First-principles data

B2GP-PLYP-D3(BJ)//ωB97X-D3(BJ) run on the gas-phase dissociation RuH(CO) → RuH + CO (remark: not checked against measurements) finished: dissociation energy at 0 K = 2.37 eV
r²SCAN-D4//ωB97X-D3(BJ) run on vapor-phase WO(OH)2 splitting into neutral WO(OH) and OH fragments (remark: not checked against measurements) finished: dissociation energy at 0 K = 5.18 eV